Calculated properties

Compound; Space group; System; Functional; Remark; Result
H-terminated Si(001)-(2×1) with nonrebonded SB steps; -; "reaction BCl3(g) + H* → BCl2* + HCl(g) (exchange with a surface group; the two bonds swap partners) at a surface Si atom at a step's edge, 4.73 nm² cell"; transition-state theory on r²SCAN+rVV10; not checked against measurements; log10(k/s⁻¹) from the adsorbed state at 800 °C 3.1
reaction Ti(N(CH3)2)2Cl2(g) + Al(CH3)3(g) + 3/2 H2(g) → TiAl(s) + 2 CH3NCH2(g) + 3 CH4(g) + 2 HCl(g); -; -; RPBE//rev-vdW-DF2; this method missed its lab check, putting depositions too far uphill; "ΔE_elec of reaction 2.69 eV; Gibbs free energy change at 200 °C for gaseous reactants and products each at 1 bar 0.62 eV; Gibbs free energy change at 300 °C for gaseous reactants and products each at 1 bar 0.21 eV; Gibbs free energy change at 400 °C for gaseous reactants and products each at 1 bar -0.19 eV"
Si-terminated IrSi(011) bearing a NO adlayer (axes b < a < c); -; 1.57 nm² cell; RPBE//rev-vdW-DF2; "not checked against measurements; the program warned about an electronic state"; mean adsorption energy (per adsorbate, negative for favorable adsorption) at a surface density of 10.2 nm⁻² -0.70 eV
amorphous phase of In-Ga-Zn-O with 4:1:1 cation stoichiometry; -; "O atom (bonded to 3 In and 1 Zn; 2.91 Å from the defect) at an O vacancy holding one H (charge +1; as H on metal; the missing O was bonded to 2 In and 1 Ga; nearest metals In at 2.0 Å, In at 2.2 Å, Ga at 2.9 Å, In at 3.3 Å and In at 3.9 Å)"; DFT-r2SCAN; "not checked against measurements; a learned potential made the glass; includes a lasting rearrangement of the glass; without the cell's charged background, about 0.2 eV higher per unit of positive charge; with the core hole its sign may differ"; "initial-state O 1s core-level shift (CLS) from the mean O binding energy in the defect-free film 0.08 eV; initial-state ΔBE(O 1s) vs. the same atom without the defect -0.03 eV"
wurtzite AlN alloyed with Zn and Si at 8.33% and 8.33% of the cation sites, respectively; -; stress-free, one quasi-random Al40Zn4Si4N48 cell, lowest unconstrained path found for polarization reversal in 48 formula units; r²SCAN+rVV10; not checked against measurements; ferroelectric switching energy barrier 90.2 meV per formula unit
substitutional N at the O site in a-InGaZnO with In:Ga:Zn = 1:2:1; -; at an O site originally bonded to Ga at 1.88 Å, Ga at 1.93 Å, Ga at 1.98 Å; DFT-r2SCAN; "a learned potential made the glass; not checked against measurements, and a related check on crystals missed; the RPA puts such levels lower in energy; one site in one model; includes a lasting rearrangement of the glass"; transition level (+/−) below E_c 0.71 eV
amorphous phase of In-Ga-Zn-O with 5:1:3 cation stoichiometry; -; "Zn atom (bonded to 4 O; 3.68 Å from the defect) at an O vacancy (charge 0; the missing O was bonded to 2 In, 1 Ga and 1 Zn; nearest metals Ga at 1.8 Å, In at 2.1 Å, In at 2.1 Å, Zn at 2.5 Å and Ga at 3.5 Å)"; DFT-r2SCAN; "not checked against measurements; a learned potential made the glass; with the core hole its sign may differ"; "initial-state Zn 1s core-level shift (CLS) from the mean Zn binding energy in the defect-free film -0.08 eV; initial-state ΔBE(Zn 1s) vs. the same atom without the defect -0.04 eV"
an isolated pair of neutral Ge and Sb atoms; -; lowest electronic state found, spin-unrestricted; scalar-relativistic r²SCAN; -; "⟨S^2⟩ at 1.3 Å separation 0.75; ⟨S^2⟩ at 1.4 Å separation 0.76; ⟨S^2⟩ at 1.5 Å separation 0.76; ⟨S^2⟩ at 1.6 Å separation 0.76; ⟨S^2⟩ at 1.8 Å separation 0.76; ⟨S^2⟩ at 2 Å separation 0.76"
a-Si3N4 with 4.3 NH2/nm² and 4.3 NH/nm²; -; dichlorobis(cyclopentadienyl)hafnium adsorbed, 1.16 nm² cell; r²SCAN+rVV10; "one patch of a glass that a learned potential made; the reference surface relaxed to a lower form; the slab has a lower form"; "closest approach of the molecule's C to any surface H atom 2.35 angstrom; net Bader charge of the adsorbed molecule -0.03 e"
CaAuIn; Pnma; r2SCAN structure, axes b < a < c; r²SCAN with spin–orbit coupling + Boltzmann transport with a constant mean free path; not checked against measurements; "Δρ_⊥/ρ_0 (orbital, averaged over three axes, Bλ = 100 T·nm) 2.5 %; Δρ_⊥/ρ_0 (orbital, averaged over three axes, Bλ = 1000 T·nm) 51 %; orbital Δρ_∥/ρ_0 averaged over three axes at Bℓ = 100 T·nm 0.69 %; orbital Δρ_∥/ρ_0 averaged over three axes at Bℓ = 1000 T·nm 15 %"
the gas-phase dissociative ionization e⁻ + Ti(NEtMe) → Ti⁺ + NEtMe + 2 e⁻; -; -; PBE0-D3(BJ)//ωB97X-D3(BJ); "not checked against measurements; a ground state's spin is unsure"; 0 K thermochemical limit for the reaction 9.49 eV
Ta; Im-3m; interstitial H paired with interstitial N, 108-site supercell; DFT-r2SCAN; not checked against measurements; binding energy (most stable structure identified, positive for attraction and negative for repulsion) 0.055 eV
NiSrGe; Pnma; r2SCAN structure, axes b < a < c; PBEsol + Boltzmann transport with a constant relaxation time; "the same calculation in r2SCAN missed its lab check on Hall coefficients for a constant mean free path; so anisotropic that a polycrystal's value can lie far from the mean"; "weak-field ordinary Hall coefficient at 295 K with the magnetic field along the a axis 0.442 ×10⁻¹⁰ m³/C; ordinary Hall coefficient for B ∥ b and ω_cτ ≪ 1 at 295 K (R_H < 0 for electrons) -2.01 ×10⁻¹⁰ m³/C; ordinary Hall resistivity per unit field ρ_H/B at 295 K for weak B along c (negative for electron-like conduction) -2.74 ×10⁻¹⁰ m³/C; orientation-averaged normal Hall coefficient at 295 K (low field, negative for n-type conduction) -1.44 ×10⁻¹⁰ m³/C"
atomic H coadsorbed with Cp on Mo(110) (Cp preadsorbed at 1.7 per nm²); -; 1.75 nm² cell; r²SCAN+rVV10//rev-vdW-DF2; the same calculation in rev-vdW-DF2 missed its lab check on clean surfaces; energy of formation from H2(g) -0.79 eV
B2 ReTi; -; -; DFT-r2SCAN; not checked against measurements; "Ti s-orbital share of the PDOS at E_F 9 %; Ti p-state weight in the summed PDOS at E_F 4 %; Ti-d fraction of the projected DOS at the Fermi energy 37 %; Re s-orbital share of the PDOS at E_F 3 %; Re p-state weight in the summed PDOS at E_F 6 %; Re-d fraction of the projected DOS at the Fermi energy 42 %"
polar orthorhombic (Pca21) HfO2 with Ta on 6.25% of the cation sites and N on 3.12% of the anion sites; -; stress-free, one quasi-random Hf30Ta2O62N2 cell; DFT-r2SCAN; not checked against measurements; mean electronic dielectric constant 4.87